{"compound": "Ga2Ir2La", "space_group": "I4/mmm", "method": "MACE-MPA-0 (machine-learned potential)", "c44 [GPa]": 46.47, "Poisson's ratio (Hill)": 0.310, "polycrystalline longitudinal elastic wave velocity vl [km s⁻¹]": 3.829, "transverse wave speed cT in a polycrystalline solid [km s⁻¹]": 2.008, "Debye temperature from elastic wave velocities [K]": 249.6}
{"compound": "HfMo2C2N", "space_group": "P3m1", "method": "PET-OMat-S (machine-learned potential)", "remark": "doubtful: the cell is unstable against strain in DFT", "c44 [GPa]": 40.63, "Poisson's ratio (Hill)": 0.385, "polycrystalline longitudinal elastic wave velocity vl [km s⁻¹]": 5.478, "transverse wave speed cT in a polycrystalline solid [km s⁻¹]": 2.366, "Debye temperature from elastic wave velocities [K]": 356.3}
{"compound": "VMo3Ta2C3", "space_group": "P3m1", "method": "PET-OMAD-S (machine-learned potential)", "c44 [GPa]": 80.48, "Poisson's ratio (Hill)": 0.311, "polycrystalline longitudinal elastic wave velocity vl [km s⁻¹]": 5.950, "transverse wave speed cT in a polycrystalline solid [km s⁻¹]": 3.119, "Debye temperature from elastic wave velocities [K]": 448.3}
{"compound": "CuInSiS4", "space_group": "I-4", "method": "PET-OMAD-S+D3(BJ) (machine-learned potential)", "c44 [GPa]": 38.20, "Poisson's ratio (Hill)": 0.299, "polycrystalline longitudinal elastic wave velocity vl [km s⁻¹]": 4.443, "transverse wave speed cT in a polycrystalline solid [km s⁻¹]": 2.377, "Debye temperature from elastic wave velocities [K]": 290.2}
{"compound": "SnCuRhZr", "space_group": "F-43m", "method": "PBEsol", "c44 [GPa]": 67.83, "Poisson's ratio (Hill)": 0.416}
{"compound": "Na2KAs", "space_group": "Fm-3m", "method": "PBEsol", "c44 [GPa]": 16.82, "Poisson's ratio (Hill)": 0.243, "polycrystalline longitudinal elastic wave velocity vl [km s⁻¹]": 3.933, "transverse wave speed cT in a polycrystalline solid [km s⁻¹]": 2.291, "Debye temperature from elastic wave velocities [K]": 260.3}
{"compound": "Rh3ScY2", "space_group": "P4/mmm", "method": "PET-OMAD-S (machine-learned potential)", "c44 [GPa]": 42.11, "Poisson's ratio (Hill)": 0.361, "polycrystalline longitudinal elastic wave velocity vl [km s⁻¹]": 4.559, "transverse wave speed cT in a polycrystalline solid [km s⁻¹]": 2.124, "Debye temperature from elastic wave velocities [K]": 270.7}
{"compound": "Bi2SrBa2", "space_group": "P-3m1", "method": "PBEsol", "c44 [GPa]": 13.68, "Poisson's ratio (Hill)": 0.315, "polycrystalline longitudinal elastic wave velocity vl [km s⁻¹]": 2.633, "transverse wave speed cT in a polycrystalline solid [km s⁻¹]": 1.368, "Debye temperature from elastic wave velocities [K]": 130.0}
{"compound": "TiZrSnC", "space_group": "P63mc", "method": "MACE-MPA-0 (machine-learned potential)", "c44 [GPa]": 73.80, "Poisson's ratio (Hill)": 0.266, "polycrystalline longitudinal elastic wave velocity vl [km s⁻¹]": 6.000, "transverse wave speed cT in a polycrystalline solid [km s⁻¹]": 3.388, "Debye temperature from elastic wave velocities [K]": 440.5}
{"compound": "WNa3O3F3", "space_group": "R3", "method": "PET-MAD-S 1.6 (machine-learned potential)", "c44 [GPa]": 29.32, "Poisson's ratio (Hill)": 0.272, "polycrystalline longitudinal elastic wave velocity vl [km s⁻¹]": 4.439, "transverse wave speed cT in a polycrystalline solid [km s⁻¹]": 2.483, "Debye temperature from elastic wave velocities [K]": 348.6}
{"compound": "W3V", "space_group": "P4/mmm", "method": "MACE-MPA-0 (machine-learned potential)", "c44 [GPa]": 101.0, "Poisson's ratio (Hill)": 0.341, "polycrystalline longitudinal elastic wave velocity vl [km s⁻¹]": 5.575, "transverse wave speed cT in a polycrystalline solid [km s⁻¹]": 2.739, "Debye temperature from elastic wave velocities [K]": 367.1}
{"compound": "In2S2Te", "space_group": "I41md", "method": "PET-MAD-S 1.6 (machine-learned potential)", "c44 [GPa]": 13.14, "Poisson's ratio (Hill)": 0.236, "polycrystalline longitudinal elastic wave velocity vl [km s⁻¹]": 2.825, "transverse wave speed cT in a polycrystalline solid [km s⁻¹]": 1.661, "Debye temperature from elastic wave velocities [K]": 173.1}
{"compound": "AlIn2P2As", "space_group": "P-3m1", "method": "PET-OMAD-S (machine-learned potential)", "c44 [GPa]": 48.23, "Poisson's ratio (Hill)": 0.297, "polycrystalline longitudinal elastic wave velocity vl [km s⁻¹]": 4.826, "transverse wave speed cT in a polycrystalline solid [km s⁻¹]": 2.591, "Debye temperature from elastic wave velocities [K]": 320.0}
{"compound": "Al5PAsSb3", "space_group": "R3m", "method": "SevenNet-0 (machine-learned potential)", "c44 [GPa]": 18.66, "Poisson's ratio (Hill)": 0.332, "Vickers hardness HV from an empirical formula [GPa]": 3.130, "polycrystalline longitudinal elastic wave velocity vl [km s⁻¹]": 4.665, "transverse wave speed cT in a polycrystalline solid [km s⁻¹]": 2.342, "Debye temperature from elastic wave velocities [K]": 261.9}
{"compound": "InGa2AlSb4", "space_group": "P3m1", "method": "PBEsol", "c44 [GPa]": 20.79, "Poisson's ratio (Hill)": 0.278, "Vickers hardness HV from an empirical formula [GPa]": 3.767, "polycrystalline longitudinal elastic wave velocity vl [km s⁻¹]": 3.922, "transverse wave speed cT in a polycrystalline solid [km s⁻¹]": 2.173, "Debye temperature from elastic wave velocities [K]": 231.5}
{"compound": "ZnPt2Ru", "space_group": "I-4m2", "method": "PET-OMat-S (machine-learned potential)", "c44 [GPa]": 116.1, "Poisson's ratio (Hill)": 0.331, "polycrystalline longitudinal elastic wave velocity vl [km s⁻¹]": 4.579, "transverse wave speed cT in a polycrystalline solid [km s⁻¹]": 2.303, "Debye temperature from elastic wave velocities [K]": 313.9}